Q: What does r2SCAN meta-GGA give for CaRu2Al2B [#123]?
A: The plasma frequency is 4.12 eV, the r.m.s. Fermi speed is 5.48 ×10⁵ m/s, the electrical resistivity times electron MFP is 16.2 ×10⁻¹⁶ Ω m², the minimum unscreened plasma frequency is 4.10 eV, the largest principal plasma frequency is 4.13 eV and the ρλ product along the best axis is 16.0 ×10⁻¹⁶ Ω m².

Task: estimate the r2SCAN meta-GGA result for LaY2Ir [#62].
Answer: plasma frequency 1.80 eV, r.m.s. Fermi speed 2.10 ×10⁵ m/s, electrical resistivity times electron MFP 33.6 ×10⁻¹⁶ Ω m², minimum unscreened plasma frequency 1.65 eV, largest principal plasma frequency 1.91 eV and ρλ product along the best axis 29.9 ×10⁻¹⁶ Ω m²